Simulation summary

TaNbReB (Amm2, No. 38) (wavelength: 633, thickness: 10) was studied in r2SCAN meta-GGA, where its planar-surface α_s equals 42 %, its T_vis (daylight, 10 nm thick film) equals 17 %, its width of the photon-energy range with indefinite permittivity equals 0.00 eV and its difference in reflectivity between polarization directions at a wavelength of 633 nm equals 3 points.
HfTaN3 (Cmcm, No. 63) (wavelength: 633, thickness: 10) was studied in r2SCAN meta-GGA, where its planar-surface α_s equals 67 %, its T_vis (daylight, 10 nm thick film) equals 51 %, its width of the photon-energy range with indefinite permittivity equals 0.00 eV and its difference in reflectivity between polarization directions at a wavelength of 633 nm equals 6 points.